Q: What does r²SCAN give for cubic PdAs$_{3}$ (palladium arsenide) [Im$\bar{3}$]?
A: The CIELAB lightness is 78, the CIELAB a* (+ red, − green) is -2, the CIELAB yellow-blue coordinate b* is 3 and the C*$_{ab}$ is 3.

Task: estimate the r²SCAN result for orthorhombic VCr$_{3}$Mn$_{4}$ intermetallic [Pmmm].
Answer: CIELAB lightness 72, CIELAB a* (+ red, − green) -1, CIELAB yellow-blue coordinate b* 1 and C*$_{ab}$ 1

Task: estimate the r²SCAN result for tetragonal Au$_{4}$GaGe (gold gallium germanide) [P4/mmm].
Answer: CIELAB lightness 89, CIELAB a* (+ red, − green) 3, CIELAB yellow-blue coordinate b* 14 and C*$_{ab}$ 14

Task: estimate the r²SCAN result for tetragonal Sc$_{3}$HfIr$_{4}$ intermetallic [I4/mmm].
Answer: CIELAB lightness 73, CIELAB a* (+ red, − green) 7, CIELAB yellow-blue coordinate b* 15 and C*$_{ab}$ 17

Task: estimate the r²SCAN result for orthorhombic Pd$_{4}$PtCu$_{3}$ intermetallic [Pmma].
Answer: CIELAB lightness 84, CIELAB a* (+ red, − green) 0.00, CIELAB yellow-blue coordinate b* 3 and C*$_{ab}$ 3

Q: What does r2SCAN+rVV10 give for orthorhombic Ba$_{2}$GaN (barium gallium nitride) [Pnma]?
A: The CIELAB lightness is 61, the CIELAB a* (+ red, − green) is -1, the CIELAB yellow-blue coordinate b* is -2 and the C*$_{ab}$ is 2.

Q: What does r²SCAN give for monoclinic Ti$_{2}$Pt$_{4}$Zn$_{3}$ intermetallic [C2/m]?
A: The CIELAB lightness is 78, the CIELAB a* (+ red, − green) is -1, the CIELAB yellow-blue coordinate b* is 2 and the C*$_{ab}$ is 3.

Q: What does r²SCAN give for orthorhombic YMgGa$_{3}$ intermetallic [Cmcm]?
A: The CIELAB lightness is 74, the CIELAB a* (+ red, − green) is 6, the CIELAB yellow-blue coordinate b* is -1 and the C*$_{ab}$ is 6.

Q: What does r²SCAN give for tetragonal Pd$_{8}$Si (palladium silicide) [I4/mmm]?
A: The CIELAB lightness is 85, the CIELAB a* (+ red, − green) is 0.00, the CIELAB yellow-blue coordinate b* is 5 and the C*$_{ab}$ is 5.

Q: What does r²SCAN give for orthorhombic Ac$_{2}$PtZn$_{3}$ intermetallic [Pmm2]?
A: The CIELAB lightness is 86, the CIELAB a* (+ red, − green) is -5, the CIELAB yellow-blue coordinate b* is 24 and the C*$_{ab}$ is 24.

Q: What does r²SCAN give for InRhNi₂B [P4/mmm]?
A: The CIELAB lightness is 76, the CIELAB a* (+ red, − green) is -3, the CIELAB yellow-blue coordinate b* is 8 and the C*$_{ab}$ is 9.

Task: estimate the r²SCAN result for tetragonal LaMg$_{9}$Ag$_{2}$ intermetallic [I4$_{1}$/amd].
Answer: CIELAB lightness 86, CIELAB a* (+ red, − green) 3, CIELAB yellow-blue coordinate b* 2 and C*$_{ab}$ 4

Task: estimate the r2SCAN+rVV10 result for monoclinic NiRhTe$_{4}$ (nickel rhodium telluride) [P2/m].
Answer: CIELAB lightness 82, CIELAB a* (+ red, − green) 0.00, CIELAB yellow-blue coordinate b* 3 and C*$_{ab}$ 3

Q: What does r²SCAN give for monoclinic C2 N3 O1 Ti6 [C2/m]?
A: The CIELAB lightness is 73, the CIELAB a* (+ red, − green) is 12, the CIELAB yellow-blue coordinate b* is 31 and the C*$_{ab}$ is 33.

Q: What does r²SCAN give for CaAuZn3 [Cmcm]?
A: The CIELAB lightness is 91, the CIELAB a* (+ red, − green) is -1, the CIELAB yellow-blue coordinate b* is 4 and the C*$_{ab}$ is 4.

Task: estimate the r²SCAN result for Y3Au4Ge4 [Immm].
Answer: CIELAB lightness 77, CIELAB a* (+ red, − green) 0.00, CIELAB yellow-blue coordinate b* 0.00 and C*$_{ab}$ 0.00

Task: estimate the r²SCAN result for tetragonal YPd$_{7}$Bi$_{2}$ intermetallic [I4/mmm].
Answer: CIELAB lightness 81, CIELAB a* (+ red, − green) -2, CIELAB yellow-blue coordinate b* 4 and C*$_{ab}$ 4

Task: estimate the r²SCAN result for Pd6Al5 [Immm].
Answer: CIELAB lightness 82, CIELAB a* (+ red, − green) 3, CIELAB yellow-blue coordinate b* 20 and C*$_{ab}$ 20

Q: What does r²SCAN give for Zr3CoAl3Sn2 [P-62m]?
A: The CIELAB lightness is 75, the CIELAB a* (+ red, − green) is 3, the CIELAB yellow-blue coordinate b* is 0.00 and the C*$_{ab}$ is 3.

Task: estimate the r²SCAN result for orthorhombic Ca$_{5}$Ga$_{2}$ intermetallic [Ibam].
Answer: CIELAB lightness 81, CIELAB a* (+ red, − green) 0.00, CIELAB yellow-blue coordinate b* 0.00 and C*$_{ab}$ 0.00

Task: estimate the r²SCAN result for tetragonal ZrTi$_{4}$In$_{3}$ intermetallic [P4/mmm].
Answer: CIELAB lightness 77, CIELAB a* (+ red, − green) 3, CIELAB yellow-blue coordinate b* 2 and C*$_{ab}$ 3

Task: estimate the r²SCAN result for Mg4IrAg2 [R-3m].
Answer: CIELAB lightness 85, CIELAB a* (+ red, − green) -4, CIELAB yellow-blue coordinate b* 0.00 and C*$_{ab}$ 4

Task: estimate the r²SCAN result for rhombohedral AcCmN$_{2}$ [R$\bar{3}$m].
Answer: CIELAB lightness 57, CIELAB a* (+ red, − green) -1, CIELAB yellow-blue coordinate b* 2 and C*$_{ab}$ 2

Q: What does r²SCAN give for Cu4AuAl [C2/m]?
A: The CIELAB lightness is 85, the CIELAB a* (+ red, − green) is 9, the CIELAB yellow-blue coordinate b* is 17 and the C*$_{ab}$ is 20.